r²SCAN gives delafossite LaCuO2 (ε_biax = -0.8% in the (10-10) plane) a strain energy of 1.414 meV/atom and an average of the two in-plane principal stresses (tension taken as positive) of -1.578 GPa.
HSE predicts that Cs3Tl2GaO6 (C2/m, no. 12) (+1.5% biaxial (010) strain at constant perpendicular cell length) has a theoretical bandgap energy of 2.27 eV.
SevenNet-0 (machine-learned potential) gives Ir3CuZn4 (Cmcm, no. 63) a B_0 of 185 GPa.
r²SCAN gives Lu2AsTe (P3m1, no. 156) a ΔE_f of -1.56 eV atom⁻¹.
HSE predicts that LiSnAs (R-3m, no. 166) has a theoretical bandgap energy of 0.00 eV.
r2SCANh gives beta-tungstic oxide (Pbcn, no. 60) (pressurized to 12 GPa) a theoretical bandgap energy of 2.86 eV. As measured, WO3 (P21/c) at ambient pressure has a band gap of 2.6 eV (bulk).
SCAN predicts that Nb3WFe2 (P4/mmm) (spins ferromagnetic) has a DOS near E_F (about ±0.4 eV) of 0.757 states/eV per atom, a spin polarisation near the Fermi level of 19.11 % and a highest spin magnetic moment among all atomic sites of 1.989 μ_B.
GGA-PBEsol gives Cs2PbZn2S4 (C2/m, no. 12) (ε_biax = -0.8% in the (001) plane) an effective mass of electrons of 0.46 m_0.